{"compound": "Fe2Pd", "space_group": "Fd-3m", "method": "r2SCAN", "density [g/cm³]": 9.25, "energy above competing phases [meV/atom]": 73, "cohesive energy [eV/atom]": 4.49, "states at Fermi level [per eV per atom]": 0.48}
{"compound": "TlVO3", "space_group": "Pbcm", "method": "r2SCAN", "density [g/cm³]": 6.05, "energy above competing phases [meV/atom]": 2, "cohesive energy [eV/atom]": 5.16, "experiment": "density = 6.09 g/cm³ (290 K)"}